Simulation summary

When cobalt incorporated on the silicon sublattice (Co(Si)) in 4H-SiC (P63mc) (4H polytype, charge 0, spin 1/2, on the hexagonal site of Si, about Cs symmetry, nucleus: Co with 4 C at 1.92 to 1.96 Å, part of the defect and with the most spin) is calculated with PBEsol on HSE06 geometries (remark: not checked against measurements; may be spin-contaminated), the quadrupolar coupling constant CQ of ⁵⁹Co is -96.8 MHz.
We ran PBEsol on HSE06 geometries on Co on Si's site in diamond cubic Si (Fd-3m) (charge -1, spin 1, about Cs symmetry, nucleus: Co with 4 Si at 2.31 to 2.33 Å, part of the defect and with the most spin) (remark: not checked against measurements) and found that its quadrupolar coupling constant CQ of ⁵⁹Co is 44.0 MHz.
When the cobalt interstitial (Co(i)) in m-HfO2 (charge +1, spin 1, about Ci symmetry, nucleus: Co with 4 O at 2.00 to 2.04 Å and 2 Hf at 2.48 Å, part of the defect and with the most spin) is calculated with PBEsol on HSE06 geometries (remark: not checked against measurements), the quadrupolar coupling constant CQ of ⁵⁹Co is 143 MHz.
We ran HSE06 on the cobalt interstitial (Co(i)) in α-GaN (charge +1, spin 1, about C3v symmetry, nucleus: Co with 6 N at 2.13 to 2.41 Å and 6 Ga at 2.26 to 2.56 Å, part of the defect and with the most spin) (remark: not checked against measurements) and found that its quadrupolar coupling constant CQ of ⁵⁹Co is -11.8 MHz and its EFG asymmetry (Vxx − Vyy)/Vzz is 0.00.